We ran ωB97X-D3(BJ) on gaseous Mg(NMe2)(OH)⁻ (doublet, anion of: (dimethylamido)(hydroxo)magnesium) and found that its zero-point vibrational energy is 2.519 eV.
When gaseous V(OH)3⁺ (doublet, cation of: trihydroxovanadium) is calculated with ωB97X-D3(BJ), the zero-point vibrational energy is 1.058 eV, the harmonic frequency of the softest vibrational mode is 49 cm⁻¹ and the ω_max (harmonic) is 3847 cm⁻¹.
When gaseous Nb(NtBu) (name: (tert-butylimido)niobium) is calculated with ωB97X-D3(BJ), the zero-point vibrational energy is 3.447 eV.
When gaseous GeCl2(NH2)2 (name: diaminodichlorogermane) is calculated with ωB97X-D3(BJ), the zero-point vibrational energy is 1.512 eV.
When gaseous WF(NH2)⁻ (quartet, anion of: amidofluorotungsten) is calculated with ωB97X-D3(BJ), the zero-point vibrational energy is 0.688 eV, the harmonic frequency of the softest vibrational mode is 45 cm⁻¹ and the ω_max (harmonic) is 3577 cm⁻¹.
We ran ωB97X-D3(BJ) on gaseous SnCl2(NH2)2 (name: diamidodichlorotin) and found that its zero-point vibrational energy is 1.463 eV.
We ran ωB97X-D3(BJ) on gaseous ReOF2⁻ (triplet, anion of: difluorooxorhenium) (remark: a ground state's spin is unsure) and found that its zero-point vibrational energy is 0.158 eV.
We ran ωB97X-D3(BJ) on gaseous Co(SiH3)(CO)⁺ (doublet, cation of: carbonyl(silyl)cobalt) and found that its zero-point vibrational energy is 0.879 eV, its harmonic frequency of the softest vibrational mode is 79 cm⁻¹ and its ω_max (harmonic) is 2334 cm⁻¹.
We ran ωB97X-D3(BJ) on gaseous InMe(NMe2)2⁺ (doublet, cation of: bis(dimethylamido)(methyl)indium) and found that its zero-point vibrational energy is 5.416 eV.
When gaseous SnMe3I⁻ (doublet, anion of: iodotrimethyltin) is calculated with ωB97X-D3(BJ), the zero-point vibrational energy is 2.901 eV.
We ran ωB97X-D3(BJ) on gaseous Ta(OMe)⁺ (quartet, cation of: methoxotantalum) (remark: a ground state's spin is unsure) and found that its zero-point vibrational energy is 1.141 eV, its harmonic frequency of the softest vibrational mode is 157 cm⁻¹ and its ω_max (harmonic) is 3206 cm⁻¹.
When gaseous Mo(NMe2) (name: (dimethylamido)molybdenum) is calculated with ωB97X-D3(BJ), the zero-point vibrational energy is 2.198 eV.
When gaseous Cd(OH)2⁺ (doublet, cation of: dihydroxocadmium) is calculated with ωB97X-D3(BJ), the zero-point vibrational energy is 0.636 eV, the harmonic frequency of the softest vibrational mode is 96 cm⁻¹ and the ω_max (harmonic) is 3847 cm⁻¹.
We ran ωB97X-D3(BJ) on gaseous MoMeCl2 (name: dichloro(methyl)molybdenum) and found that its zero-point vibrational energy is 1.007 eV, its harmonic frequency of the softest vibrational mode is 59 cm⁻¹ and its ω_max (harmonic) is 3137 cm⁻¹.
When gaseous PBr⁺ (doublet, cation of: phosphorus monobromide) is calculated with ωB97X-D3(BJ), the zero-point vibrational energy is 0.036 eV and the harmonic frequency is 576 cm⁻¹.
We ran ωB97X-D3(BJ) on gaseous RuCl2(CO)⁻ (doublet, anion of: carbonyldichlororuthenium) and found that its zero-point vibrational energy is 0.280 eV, its harmonic frequency of the softest vibrational mode is 82 cm⁻¹ and its ω_max (harmonic) is 1990 cm⁻¹.
We ran ωB97X-D3(BJ) on gaseous CF3⁻ (singlet, anion of: trifluoromethyl radical) and found that its zero-point vibrational energy is 0.254 eV.
We ran ωB97X-D3(BJ) on gaseous SiCl3(NEt2)⁺ (doublet, cation of: trichloro(diethylamino)silane) and found that its zero-point vibrational energy is 3.983 eV.
When gaseous TiCl(NH2) (name: amidochlorotitanium) is calculated with ωB97X-D3(BJ), the zero-point vibrational energy is 0.682 eV, the harmonic frequency of the softest vibrational mode is 95 cm⁻¹ and the ω_max (harmonic) is 3637 cm⁻¹.
When gaseous WF6(NHMe2) (name: (dimethylamine)hexafluorotungsten) is calculated with ωB97X-D3(BJ), the zero-point vibrational energy is 3.084 eV.
We ran ωB97X-D3(BJ) on gaseous As(CF3)3⁺ (doublet, cation of: tris(trifluoromethyl)arsine) and found that its zero-point vibrational energy is 1.184 eV.
We ran ωB97X-D3(BJ) on gaseous Ga(NEtMe)2 (name: bis(ethylmethylamido)gallium) and found that its zero-point vibrational energy is 6.027 eV.
When gaseous MoO(OH)⁺ (triplet, cation of: hydroxooxomolybdenum) is calculated with ωB97X-D3(BJ), the zero-point vibrational energy is 0.434 eV.
When gaseous Sn(NH2) (name: amidotin) is calculated with ωB97X-D3(BJ), the zero-point vibrational energy is 0.651 eV.
We ran ωB97X-D3(BJ) on gaseous CFBr3⁺ (doublet, rearranged, cation of: tribromofluoromethane) and found that its zero-point vibrational energy is 0.262 eV, its harmonic frequency of the softest vibrational mode is 140 cm⁻¹ and its ω_max (harmonic) is 1224 cm⁻¹.
When gaseous SiF(SH)⁺ (doublet, cation of: fluoro(sulfanyl)silicon) is calculated with ωB97X-D3(BJ), the zero-point vibrational energy is 0.347 eV.
We ran ωB97X-D3(BJ) on gaseous InMe(iBu)⁻ (singlet, anion of: isobutyl(methyl)indium) and found that its zero-point vibrational energy is 4.169 eV.
When gaseous MoSF3 (name: trifluorosulfidomolybdenum) is calculated with ωB97X-D3(BJ), the zero-point vibrational energy is 0.216 eV, the harmonic frequency of the softest vibrational mode is 105 cm⁻¹ and the ω_max (harmonic) is 705 cm⁻¹.
We ran ωB97X-D3(BJ) on gaseous GeH3(NH2)⁺ (doublet, cation of: aminogermane) and found that its zero-point vibrational energy is 1.300 eV, its harmonic frequency of the softest vibrational mode is 79 cm⁻¹ and its ω_max (harmonic) is 3550 cm⁻¹.
We ran ωB97X-D3(BJ) on gaseous CoCp(C2H4)2⁺ (doublet, cation of: (cyclopentadienyl)bis(ethylene)cobalt) and found that its zero-point vibrational energy is 5.311 eV.
When gaseous Mo(O2CH)⁻ (septet, anion of: (formato)molybdenum) is calculated with ωB97X-D3(BJ) (remark: a ground state's spin is unsure), the zero-point vibrational energy is 0.608 eV, the harmonic frequency of the softest vibrational mode is 86 cm⁻¹ and the ω_max (harmonic) is 2877 cm⁻¹.
When gaseous Mg(CF3)2⁻ (doublet, anion of: bis(trifluoromethyl)magnesium) is calculated with ωB97X-D3(BJ), the zero-point vibrational energy is 0.662 eV.